According to r²SCAN+rVV10, zinc blende Al0.67Sc0.33N with Ti on 2.08% of the cation sites and C on 2.08% of the anion sites (stress-free, one quasi-random Al31Sc16TiCN47 cell) has a Q_Bader(Al), mean of 2.48 e, a Q_Bader(Sc), mean of 1.87 e, a Q_Bader(Ti), mean of 1.91 e, a Q_Bader(N), mean of -2.26 e and a Q_Bader(C), mean of -2.56 e. At the HSE06 level, interstitial C in monoclinic HfO2 [P21/c] (in its lowest form at each charge) (remark: not checked against measurements) shows a lowest principal value of the defect elastic dipole, q = +2, Fermi energy at the valence-band maximum (expansion positive) of 4.6 eV, an intermediate principal value of the elastic dipole tensor (positive = expansive) for charge state +2, Fermi level at the VBM of 8.9 eV and a most positive principal value of the elastic dipole tensor for charge state +2, Fermi level pinned at the VBM (positive for an expansive defect) of 13.4 eV. According to transition-state theory on optB88-vdW//r²SCAN+rVV10, the reaction [C7H5O]* + Ru(tmm)(CO)3 → [C7H5O]Ru(tmm)(CO)2* + CO (Ru(tmm)(CO)3 = tricarbonyl(trimethylenemethane)ruthenium) at a full inhibitor layer of benzaldehyde (bound by benzaldehyde → C7H5O* + ½ H2; 2.5 per nm²) on bare Ru(0001) (1.57 nm² cell, gas at 10 Pa) (remark: not checked against measurements; an unconfirmed saddle; with estimated vibrations) has an Arrhenius activation energy Ea with the adsorbed state as initial state, T = 250 °C of 1.61 eV, a log10 of the first-order rate constant for reaction of the adsorbed species, in s⁻¹, at 250 °C of -3.1, a decadic logarithm of the reverse reaction rate constant, k in s⁻¹, at 250 °C of 7.9 and a log10 of the reaction probability at 250 °C of -13.5. According to DD-PBE0, the O-site N dopant in a-InGaZnO4 (3 K/ps quench) (nearest neighbors of the original O atom: Ga (1.85 Å), Zn (1.96 Å), In (2.16 Å), In (2.38 Å)) (remark: a learned potential made the glass; not checked against measurements, and a related check on crystals missed; one site in one model) has an O-vacancy filling reaction energy vs. ½N2 (q_empty = 0, q_filled = -1, EF at CBM, favorable below zero) of -0.75 eV and an O-vacancy filling reaction energy vs. ½N2 (q_empty = +2, q_filled = -1, EF at CBM, favorable below zero) of -3.16 eV.